Simulation summary

When InAl3P4 (P-4m2) is calculated with HSE06, the calculated smallest direct gap is 2.279 eV.

When tetragonal PbTiO₃ (P4mm, no. 99) (-2.4% biaxial strain in the (001) plane) is calculated with GW (G0W0 from PBE), the calculated smallest direct gap is 4.610 eV.

When B2AlAs3 (I-4m2) is calculated with PBE0, the calculated smallest direct gap is 2.082 eV.

We ran GW (G0W0 from PBE) on marcasite FeS₂ and found that its calculated smallest direct gap is 1.123 eV.